formula & system & functional & remark & E$_{seg}$ at the most stable site, relative to a bulk CoSi$_{2}$ interstitial site (negative = bound) [eV] \\
\hline
interstitial F at the Σ9 (221)[1-10] symmetric tilt grain boundary in fluorite CoSi2 & solute concentration at the boundary of 1 atom/1.27 nm² & RPBE & not checked against measurements & -1.53 \\